DFT results

Crystal & Space group & Functional & Density of states within about 0.2 eV of the Fermi level [states/eV per atom] \\
\hline
Zr2Nb2CO3 & Cmmm & r2SCAN & 0.363 \\
Sc$_{2}$NiGa$_{3}$ & P3m1 & vdW-DF2 & 0.651 \\